DFT results

Within r2SCAN with HSE06 band edges, a boron-on-zirconium substitution (BZr) in ordered Hf0.5Zr0.5O2 [Cmmm] (Δμ_B = 0 eV, Δμ_Zr = 0 eV, relative to the elemental phases) (remark: not checked against measurements) is found to have a formation energy (charge +3, Fermi level at VBM) of 4.94 eV, a formation energy (charge +2, Fermi level at VBM) of 6.25 eV, a formation energy (charge -1, Fermi level at VBM) of 8.64 eV and a defect formation energy with EF halfway between the VBM and CBM of 5.99 eV.
Within r2SCAN with HSE06 band edges, an antimony-on-zirconium substitution (SbZr) in ZrO2 [P42/nmc] (dopant-favourable growth limit, (Δμ_Sb, Δμ_Zr) = (-0.57, -7.24) eV with respect to the elements) (remark: not checked against measurements) is found to have a formation energy (charge +1, Fermi level at VBM) of -2.50 eV, a formation energy (charge 0, Fermi level at VBM) of 1.51 eV, a formation energy (charge -1, Fermi level at VBM) of 4.67 eV and a defect formation energy with EF halfway between the VBM and CBM of 0.35 eV.